HSE06 predicts that a neutral Cu(Pt) center (site 3 of 3) in CuPt4Ca2Si3 (P-4m2, #115) (30-atom cell, μ_i = μ_i(pure element)) (remark: doubtful: it includes the strain energy of another functional's geometry) has a ΔE_f of 1.59 eV. PBEsol gives Cu3Ti2Si (10-10) (P6_3/mmc, #194) (slab thickness = 8.4 Å) a work function of 4.11 eV. r2SCAN gives a neutral V(Pt) center in PtMn3N (P-4m2, #115) (40-site supercell) an electronic DOS in a window of about ±0.4 eV centered on the Fermi energy of 0.420 states/eV per atom, a spin polarisation near the Fermi level of -2.02 %, a net spin magnetisation per cell of 0.487 μB and a maximum spin magnetic moment on a single atom of 3.511 μB. rVV10 gives a Ge(Ga) center (next to 1 Ga and 3 Se) in Ga3InSe2S2 (P-3m1, #164) (1 out of 18) (remark: doubtful) a net spin magnetisation per cell of 0.249 μB and a maximum spin magnetic moment on a single atom of 0.031 μB. MS0 predicts that the (001) surface of FeAuSb4 (P21/c) (12.9 Å film) (remark: doubtful: it includes the strain energy of another functional's geometry) has a specific surface energy of 0.58 J/m^2. PBEsol predicts that Y3Cu3PdGa4 (Imm2) has a theoretical energy gap of 0.00 eV. vdW-DF2 gives the (110) surface of MgSc3Ru2 (P4/mmm) (4.5 Å film) a work function of 3.33 eV. LDA predicts that Nb2Au (I4/mcm) has an electronic DOS in a window of about ±0.4 eV centered on the Fermi energy of 1.043 states/eV per atom. r2SCAN predicts that V5TaC4 (C2/m, #12) has a unit-cell parameter a of 12.82 angstrom, a length of lattice vector b of 2.959 angstrom, a c-axis length of 5.934 angstrom, a calculated density of 7.428 g/cm³, an avg. NN distance r_NN of 2.030 angstrom and a lattice parameter β (conventional cell) of 106.1 °. r2SCAN+SOC predicts that a neutral N-on-C antisite in Hf3C2N (P-3m1) (54-atom cell) has an electronic DOS in a window of about ±0.4 eV centered on the Fermi energy of 0.159 states/eV per atom. HSE06 predicts that ZnCdHg3S2Te3 (Pm) has a theoretical energy gap of 0.00 eV. HSE06 gives FrAt (110) (Pm-3m, #221) (slab thickness = 13.2 Å) a theoretical smallest valence-to-conduction band gap at the same k-point of 3.279 eV. r2SCAN predicts that Nb2TiHfGe2 (I4mm, #107) has a formation energy of -0.63 eV/atom. r2SCAN gives ZnMoZrHf (110) (P4mm, #99) (slab thickness = 11.9 Å) an avg. NN distance r_NN of 2.798 angstrom, a separation of the film's two opposite outermost atomic planes of 9.613 angstrom and a min. internuclear distance of 2.739 angstrom. PBEsol predicts that InBr2 (001) (Pnna, #52) (slab thickness = 10.3 Å) has an IP of 6.30 eV. PBEsol gives ZnPtCoMn (F-43m, #216) an electronic DOS in a window of about ±0.4 eV centered on the Fermi energy of 0.676 states/eV per atom, a spin polarisation near the Fermi level of 30.30 % and a maximum spin magnetic moment on a single atom of 3.087 μB.